DFT results

With r2SCAN+rVV10, we obtain for a 2D sheet of InSbTe<sub>3</sub> (space group C2/m) (number of layers: 2) (remark: doubtful) a density of states within about 0.2 eV of the Fermi level of 0.086 states/eV per atom.

Calculations on a (001) film of Co3Pd2 (about 8 Å thick ({210} on the underlying cubic axes), with Ag for the outermost Pd) with PBEsol yield a density of states within about 0.2 eV of the Fermi level of 1.118 states/eV per atom, a spin polarisation near the Fermi level of -70.87 % and a largest spin moment on one atom of 1.847 μB.

With RPBE, we obtain for a (11-20)-oriented surface of MoP (molybdenum phosphide) (space group P-6m2) (film thickness 8.1 Å) a density of states within about 0.2 eV of the Fermi level of 0.940 states/eV per atom.

Calculations on a (001)-cut slab of Fe (iron) (approximately 9 Å thick) with PBE yield a density of states within about 0.2 eV of the Fermi level of 0.969 states/eV per atom, a spin polarisation near the Fermi level of -38.36 % and a largest spin moment on one atom of 2.687 μB.

With PBE, we obtain for TaB (tantalum monoboride) (space group Fm-3m) a density of states within about 0.2 eV of the Fermi level of 0.186 states/eV per atom and a mean Fermi velocity of 6.136 10⁵ m/s.

With optB86b-vdW, we obtain for a (100)-oriented surface of TiAl3-type NbGa<sub>3</sub> (film thickness 9.4 Å) a density of states within about 0.2 eV of the Fermi level of 0.484 states/eV per atom.

Calculations on a (100)-oriented surface of beta-tin (space group I4<sub>1</sub>/amd) (film thickness 14.8 Å) with revPBE yield a density of states within about 0.2 eV of the Fermi level of 0.534 states/eV per atom.

Calculations on a (11-20)-oriented surface of ordered W<sub>0.25</sub>Mo<sub>0.75</sub>N (space group P-6m2) (film thickness 4.3 Å) with PBE yield a density of states within about 0.2 eV of the Fermi level of 0.480 states/eV per atom.

Calculations on the (100) surface of SrPd2Ge2 (space group I4/mmm) (8.7 Å film) with optB88-vdW yield a density of states within about 0.2 eV of the Fermi level of 0.569 states/eV per atom.

Calculations on a (010)-oriented surface of ZrRuSi<sub>2</sub> (space group Pmc2<sub>1</sub>) (film thickness 14.1 Å) with PBEsol yield a density of states within about 0.2 eV of the Fermi level of 0.653 states/eV per atom.

With vdW-DF-cx, we obtain for ordered Cd<sub>0.5</sub>Zn<sub>0.5</sub>Sb<sub>2</sub> (space group F222) (remark: doubtful) a density of states within about 0.2 eV of the Fermi level of 0.056 states/eV per atom.

Calculations on a (010)-oriented surface of PtPdSi<sub>2</sub> (space group Pmc2<sub>1</sub>) (film thickness 12.2 Å) with PBEsol yield a density of states within about 0.2 eV of the Fermi level of 0.472 states/eV per atom.

Calculations on the (10-10) surface of alpha-Ta2C (space group P-3m1) (13.4 Å film) with r2SCAN yield a density of states within about 0.2 eV of the Fermi level of 0.559 states/eV per atom.

Calculations on a (100)-cut slab of MoSi<sub>2</sub> (molybdenum disilicide) (roughly 8 Å in thickness, outermost Mo sites occupied by V) with PBE yield a density of states within about 0.2 eV of the Fermi level of 0.611 states/eV per atom, a spin polarisation near the Fermi level of 6.61 % and a largest spin moment on one atom of 1.019 μB.

Calculations on InGaNAs (space group P3m1) with RPBE+D3 yield a density of states within about 0.2 eV of the Fermi level of 0.102 states/eV per atom.

Calculations on a 2D sheet of ordered FeS<sub>0.5</sub>Se<sub>0.5</sub> (space group P4mm) (number of layers: 4) with LDA (remark: doubtful) yield a density of states within about 0.2 eV of the Fermi level of 0.629 states/eV per atom.

Calculations on a (010)-oriented surface of TiNbO<sub>4</sub> (space group Cmmm) (film thickness 6.8 Å) with PBE yield a density of states within about 0.2 eV of the Fermi level of 0.700 states/eV per atom.

Calculations on a (110)-oriented surface of LiRuGa<sub>2</sub> (space group Fm-3m) (film thickness 4.3 Å) with PBEsol yield a density of states within about 0.2 eV of the Fermi level of 0.584 states/eV per atom.

Calculations on ordered W<sub>0.6</sub>Mo<sub>0.4</sub> (space group Fmmm) with PBEsol yield a density of states within about 0.2 eV of the Fermi level of 0.525 states/eV per atom.

With PW91, we obtain for a (001)-oriented surface of NaCl-type scandium antimonide (film thickness 11.8 Å) a density of states within about 0.2 eV of the Fermi level of 0.175 states/eV per atom.

Calculations on the (010) surface of MgIn2Sb (space group Cm) (10.3 Å film) with PBE+D3(BJ) yield a density of states within about 0.2 eV of the Fermi level of 0.409 states/eV per atom.

Calculations on a (101)-oriented surface of Ta<sub>2</sub>Si (ditantalum silicide) (space group I4/mcm) (film thickness 7.8 Å) with PBEsol yield a density of states within about 0.2 eV of the Fermi level of 0.801 states/eV per atom.

With PBE, we obtain for Ti<sub>2</sub>HfCN<sub>2</sub> (space group Imm2) a density of states within about 0.2 eV of the Fermi level of 0.364 states/eV per atom.

With PBE, we obtain for a (001)-oriented surface of MnP-type platinum monogermanide (space group Pnma) (film thickness 12.2 Å) (remark: doubtful) a density of states within about 0.2 eV of the Fermi level of 0.353 states/eV per atom.

Calculations on a (100)-oriented surface of V<sub>3</sub>B<sub>4</sub> (space group Immm) (film thickness 7.4 Å) with PBEsol yield a density of states within about 0.2 eV of the Fermi level of 0.437 states/eV per atom.

Calculations on a (10-10)-oriented surface of hcp lead (film thickness 14.9 Å) with LDA yield a density of states within about 0.2 eV of the Fermi level of 0.466 states/eV per atom.

With r2SCAN, we obtain for a (11-20)-oriented surface of NbSi<sub>3</sub>C<sub>4</sub> (space group R3m) (film thickness 7.8 Å) a density of states within about 0.2 eV of the Fermi level of 0.171 states/eV per atom.

Calculations on the (100) surface of PdNiGe (space group P4/nmm) (5.4 Å film) with r2SCAN yield a density of states within about 0.2 eV of the Fermi level of 0.489 states/eV per atom.

With PW91, we obtain for a (11-20)-oriented surface of ZrTiC (space group R3m) (film thickness 6.4 Å) a density of states within about 0.2 eV of the Fermi level of 0.987 states/eV per atom.

Calculations on a (110)-oriented surface of WMo<sub>2</sub> (space group I4/mmm) (film thickness 6.7 Å) with optB88-vdW yield a density of states within about 0.2 eV of the Fermi level of 1.013 states/eV per atom.

Calculations on a 2D sheet of NbZrS<sub>2</sub>Te<sub>2</sub> (space group P2/m) (number of layers: 2) with r2SCAN+D3(BJ) (remark: doubtful: the k-mesh, or the interpolation on it, may be too coarse) yield a density of states within about 0.2 eV of the Fermi level of 0.556 states/eV per atom.

Calculations on a (110)-cut slab of K (potassium) (approximately 11 Å thick) with PBEsol yield a density of states within about 0.2 eV of the Fermi level of 0.885 states/eV per atom.